DFT results

Compound & Symmetry & Case & Theory & Remark & Result \\
\hline
zinc-blende GaP & - & point defect P$_{Ga}$, charge 0, C3v symmetry & PBEsol at r²SCAN's lattice & - & average distance between the defect P atom and 3 neighboring P atoms (64-site supercell, single k-point) 2.238 angstrom \\
zinc-blende InP & F-43m & Mg on In's site next to P on In's site, charge -1, C1 symmetry & HSE06 at r²SCAN's lattice & further local modes may be missing & average distance between the defect P atom and 3 neighboring P atoms (64-site supercell, single k-point) 2.254 angstrom; ⟨d(Mg–P)⟩ (defect Mg, 3 neighbors, 64-site cell, 1 k-point) 2.532 angstrom \\